DFT-r2SCAN predicts that Zr2WMn2Fe in Cmcm has an atomic volume of 16.3 Å3/atom.